Simulation summary

DFT-HSE06 gives a ruthenium interstitial in monoclinic hafnia (charge +2, spin 1, about Ci symmetry, nucleus: Hf with 7 O at 2.04 to 2.21 Å, 2.97 Å from the atom with the most spin, mean of 2 alike) (remark: hardly checked against measurements for such a metal; the ground state is unsure; the isotropic part lacks core polarization) a principal ¹⁷⁷Hf hyperfine value (smallest in size) of 2.75 MHz, a principal ¹⁷⁷Hf hyperfine value (middle in size) of 3.08 MHz and a principal ¹⁷⁷Hf hyperfine value (largest in size) of 3.40 MHz.